Calculated properties

LDA gives HfTi<sub>3</sub>Si<sub>8</sub> (Amm2, No. 38) a density of states within about 0.4 eV of the Fermi level of 0.294 states/eV per atom.
LDA gives Mo<sub>4</sub>SeTe<sub>7</sub> (P3m1, No. 156) (under biaxial strain of +0.5% in the (0001) plane) a hole mass (harmonic mean over directions) of 1.206 m_e, an energy relative to the unstrained cell of 0.667 meV/atom and a mean in-plane stress, positive in tension of 0.862 GPa.
r2SCAN+D3(BJ) gives In<sub>3</sub>GaSe<sub>2</sub>S<sub>2</sub> (R3m, No. 160) (+2.4% biaxial strain in (0001), no Poisson relaxation) an energy relative to the unstrained cell of 9.454 meV/atom and a mean in-plane stress, positive in tension of 2.314 GPa.
SevenNet-0 (machine-learned potential) predicts that Ta<sub>3</sub>W<sub>4</sub>Ag (Pm, No. 6) (uniaxially strained by +1% along [010]) has a volume of 17 Å³/atom.